SnGeO4 (Cmmm, no. 65), uniaxially strained by +1.5% along [100], zero transverse strain by PBE -> lowest q = 0 optical phonon frequency ν_opt (minus sign if imaginary) 128.8 1/cm
FePt5 (P-3m1, no. 164) by SevenNet-l3i5 (machine-learned potential) -> cell volume per atom 15 Å3/atom